Within r2SCAN, the (011) Gd₃Zn₁₁ surface (Immm, No. 71) (top layer half a layer of Zn, then Zn and Zn) is found to have a workfunction of 3.96 eV.